DFT results

1. MnAl₂Ge [#63], -1.5% biaxial strain in the (010) plane: SCAN+rVV10 DOS near E_F (about ±0.2 eV) 0.216 states/eV per atom, spin polarization near the Fermi level 39.76 %, largest on-site spin moment 1.097 Bohr magnetons
2. NiSi [Pmmn], +1.12% shear strain between [001] and [010]: optPBE-vdW DOS near E_F (about ±0.2 eV) 0.306 states/eV per atom, average Fermi velocity 5.737 10⁵ m/s, energy relative to the unstrained structure 0.495 meV per atom, σ_shear 1.196 GPa
3. CoSnO₃ [#148], -3% uniaxial strain along [0001]: PBEsol DOS near E_F (about ±0.2 eV) 0.680 states/eV per atom, spin polarization near the Fermi level -99.19 %, largest on-site spin moment 2.568 Bohr magnetons, energy relative to the unstrained structure 3.920 meV per atom, σ (uniaxial, tension positive) -3.906 GPa
4. Ag₅Li₄ [#139], on the lattice of Ag5Cu4: r²SCAN DOS near E_F (about ±0.2 eV) 0.297 states/eV per atom